Simulation summary

* WSeBr2I2 in No. 1: MS-B86bl (remark: doubtful: it includes the strain energy of another functional's geometry) enthalpy of formation -0.14 eV per atom
* barium calcium lead oxide (Ba3CaPb2O8) in No. 164: MS2 (remark: doubtful: it includes the strain energy of another functional's geometry) enthalpy of formation -1.96 eV per atom
* cadmium hafnium niobium carbide (CdHfNbC) in No. 10: r2SCAN+SOC enthalpy of formation -0.54 eV per atom
* C4N5S3 in No. 2: rVV10 enthalpy of formation 0.27 eV per atom
* potassium cerium copper sulfide (K2CeCu2S4) in No. 12: PBEsol enthalpy of formation -1.21 eV per atom
* intermetallic LaAuCu2 in No. 63: BLYP enthalpy of formation -0.43 eV per atom
* Ga5AlP5As in No. 156: PBEsol enthalpy of formation -0.40 eV per atom
* Zr4Co2NiZn in R-3m: SevenNet-l3i5 (machine-learned potential) enthalpy of formation -0.27 eV per atom
* intermetallic Ag6CdGa in No. 123: LDA enthalpy of formation -0.04 eV per atom
* hafnium zirconium ruthenium nitride (HfZrRu2N4) in No. 156: mBEEF (remark: doubtful: it includes the strain energy of another functional's geometry) enthalpy of formation -0.59 eV per atom
* intermetallic MgTiCdGa in No. 47: rMS-RPBEl enthalpy of formation -0.20 eV per atom
* KCaClBr2 in No. 63: PBEsol enthalpy of formation -2.17 eV per atom
* sodium lanthanum bismuth selenide (Na2LaBiSe4) in No. 10: r²SCAN enthalpy of formation -1.44 eV per atom
* ScBi2Te4 in R-3m: PET-OMat-S (machine-learned potential) (remark: doubtful: it includes the strain energy of another functional's geometry) enthalpy of formation -0.45 eV per atom
* Pd6SbTe2 in No. 107: r2SCAN+rVV10+SOC enthalpy of formation -0.36 eV per atom
* zirconium lithium germanide (ZrLiGe) in No. 139: r²SCAN enthalpy of formation -0.67 eV per atom